First-principles data

When O diffusion along the Σ11 (113)[1-10] symmetric tilt grain boundary in fcc Cu is calculated with DFT-r2SCAN (remark: this method missed its lab check), the migration barrier of the interstitial O (along [1-10]) is 0.74 eV and the migration barrier of the interstitial O (along [33-2]) is 0.94 eV.
When Li2PdH2 in I4/mmm (r2SCAN structure) is calculated with r2SCAN with spin–orbit coupling, the mean Fermi velocity is 8.00 ×10⁵ m/s.
We ran DFT-HSE06 on polar orthorhombic (Pca21) HfO2 with Y on 6.25% of the cation sites and Nb on 6.25% of the cation sites (stress-free, one quasi-random Hf28Y2Nb2O64 cell) (remark: not checked against measurements) and found that its calculated band gap (counting any defect levels) is 4.76 eV.
When the yttrium–palladium neutral-atom pair in isolation (lowest electronic state found, classical scattering by the repulsive part of the potential, by centre-of-mass energy) is calculated with scalar-relativistic r2SCAN (remark: not checked against measurements), the momentum-transfer cross section (at 100 eV) is 4.58 Å², the momentum-transfer cross section (at 300 eV) is 3.03 Å², the momentum-transfer cross section (at 1000 eV) is 1.76 Å² and the momentum-transfer cross section (at 3000 eV) is 0.928 Å².